{"formula": "Y₂ScC (yttrium scandium carbide)", "sg": "C2/c, #15", "xc": "r²SCAN", "mean nearest-neighbour (NN) distance of yttrium for a coordination number of 2 [Å]": 2.478, "mean nearest-neighbour (NN) distance of scandium for a coordination number of 2 [Å]": 2.300}